Computed values

According to DD-r2SCANH, BiO4Y (C2/c) (using the LaBiO4 cell parameters) has a computed direct gap E_g,dir of 2.497 eV.
At the HSE06 level, BeSe2Zn (R3m) (+3% strain along the [0001] axis, no transverse cell relaxation) shows a computed direct gap E_g,dir of 3.114 eV.